Calculated properties

| formula | symmetry | system | theory | remark | E_vac − E_VBM [eV] |
|---|---|---|---|---|---|
| copper bismuth oxide | I4cm, No. 108 | (100) facet, top layer half a layer of Cu, then O, from the bulk band edges | HSE06 | - | 6.09 |
| NaNd2IrO6 | P21/c | (001) surface, ending in 1.5 O (out of 2 O) over NaIr, from the bulk band edges | r2SCAN | 4f levels left out | 4.84 |